Computed values

We ran transition-state theory on rev-vdW-DF2//r²SCAN+rVV10 on the reaction O-H* + Ru(EtCp)2 → O-Ru(EtCp)* + EtCpH (Ru(EtCp)2 = bis(ethylcyclopentadienyl)ruthenium) at a full inhibitor layer of (tert-butyl)(dimethylamino)dimethylsilane (bound by SiMe2(tBu)(NMe2) + H* → SiC6H15* + C2H7N; 2.1 per nm²), less one molecule per cell, on amorphous SiO2 with 4.1×10¹⁴ OH/cm² (supercell area 1.45 nm², p_gas = 10 Pa) (remark: not checked against measurements; one patch of a glass that a learned potential made; the slab has a lower form; with estimated vibrations) and found that its Arrhenius activation energy of desorption of the gaseous product (250 °C) is 0.89 eV and its log10 of the rate constant of desorption of the gaseous product in s⁻¹ (250 °C) is 11.9.